Computed values

At the DFT (PBEsol) level, Rb3Na2AuSb2 (rubidium sodium gold antimonide) in R-3m, rhombohedral shows a lowest zone-center optical phonon frequency (negative if imaginary) of 42.49 cm⁻¹.
At the DFT (PBEsol) level, CuAgTeO in P4/nmm, tetragonal shows a lowest zone-center optical phonon frequency (negative if imaginary) of 27.36 cm⁻¹.
According to PET-OMat-S (machine-learned potential), Mg2Cr2O7 in C2/m has a lowest zone-center optical phonon frequency (negative if imaginary) of 119.8 cm⁻¹.
According to MACE-MPA-0 (machine-learned potential), intermetallic Co3Pt2Al in P4/mmm, tetragonal has a lowest zone-center optical phonon frequency (negative if imaginary) of 70.53 cm⁻¹.